GeH3Cl (chlorogermane) (Cmc21) by r²SCAN+rVV10 => electron mass (along c) 0.54 m_e, electron mass (along b) 0.56 m_e, electron mass (along a) 0.62 m_e